{"compound": "In-Ga-O in the amorphous phase, cation composition In:Ga = 3:1", "method": "r2SCAN", "remark": "a learned potential made the glass", "share of linked metal-oxygen polyhedra that share a corner [%]": 71, "share of linked metal-oxygen polyhedra that share an edge [%]": 28, "share of linked metal-oxygen polyhedra that share a face [%]": 1}